DFT results

BaSr₂Ca₃O₆ (space group C2) / HSE06 / electron effective mass: 0.45 m_e
CsGaTe₂ (space group Ama2), +1.5% shear strain between [100] and [001] / PBEsol / electron effective mass: 0.67 m_e
K2TeCl4Br2 (space group I4/mmm) / optB88-vdW / electron effective mass: 0.46 m_e
BaBi₂O₄ (space group R3̄m) / LDA / electron effective mass: 2.10 m_e
AsS₃F (space group Pc) / PBEsol+D3(BJ) (remark: doubtful) / electron effective mass: 1.03 m_e
CsRb2AsO4 (space group I-42m) / SCAN / electron effective mass: 0.42 m_e
CsRbLi₂Cd₂Te₄ (space group C222) / r2SCAN / electron effective mass: 0.20 m_e
HfSn₃O₈ (space group C222) / PBEsol / electron effective mass: 0.32 m_e
Cs₄Rb₄ZnHgBi₄ (space group C2/m) / WC / electron effective mass: 0.23 m_e
Ba₃TiO₅ (space group P4̄3m) / r2SCAN / electron effective mass: 0.45 m_e
Ca₄Sn₂S₃O₅ (space group Pm), -1% biaxial strain in the (001) plane / PBEsol / electron effective mass: 0.32 m_e
LiLuS₂ (space group R3̄m), -4.5% biaxial strain in the (0001) plane / r2SCAN / electron effective mass: 0.41 m_e
C26H10F4S4 (space group P21/c), at 2 GPa / r2SCAN+D3(BJ) / electron effective mass: 3.83 m_e
C₇H₇NO₃S (space group P1̄) / N12 / electron effective mass: 3.33 m_e
Na4LiI5 (space group R-3m), +1% biaxial strain in the (11-20) plane / PBEsol / electron effective mass: 0.26 m_e
strontium titanium trioxide (space group P4mm), on the lattice of BaTiO3 / rev-vdW-DF2 / electron effective mass: 0.65 m_e [experiment: SrTiO3 (Pm-3m): electron mass 1.3 m_e (density-of-states, degenerate n-type, Schottky barrier tunnelling)]